First-principles data

- C<sub>7</sub>NbSi<sub>6</sub> (R3m), P<sub>Si</sub> center (site 5 of 6), 16.7% P doping: GFN1-xTB (tight binding) density of states N(E) averaged over approximately E<sub>F</sub> ± 0.4 eV 0.299 states/eV per atom
- GeMoSi<sub>3</sub>W (Amm2), W<sub>Ge</sub><sup>×</sup> center, 36-atom supercell: PBE density of states N(E) averaged over approximately E<sub>F</sub> ± 0.4 eV 0.266 states/eV per atom
- InSbTe<sub>3</sub> (P-1): r²SCAN density of states N(E) averaged over approximately E<sub>F</sub> ± 0.4 eV 0.350 states/eV per atom
- AgInLi<sub>2</sub> (F-43m): PBEsol density of states N(E) averaged over approximately E<sub>F</sub> ± 0.4 eV 0.331 states/eV per atom
- Co<sub>6</sub>NbTa (P-6m2), V<sub>Co</sub><sup>×</sup> center (site 2 of 2), 24-atom supercell: r2SCAN+rVV10 density of states N(E) averaged over approximately E<sub>F</sub> ± 0.4 eV 0.949 states/eV per atom
- AlNTi<sub>2</sub> (P6<sub>3</sub>/mmc), W<sub>Ti</sub> center, substituted fraction x = 1/16: PBEsol density of states N(E) averaged over approximately E<sub>F</sub> ± 0.4 eV 0.428 states/eV per atom
- ZrTiSe4 (P2/m): LDA density of states N(E) averaged over approximately E<sub>F</sub> ± 0.4 eV 0.275 states/eV per atom
- rocksalt NSc (Fm-3m), Zr<sub>Sc</sub> center, substituted fraction x = 1/16: PBE density of states N(E) averaged over approximately E<sub>F</sub> ± 0.4 eV 0.072 states/eV per atom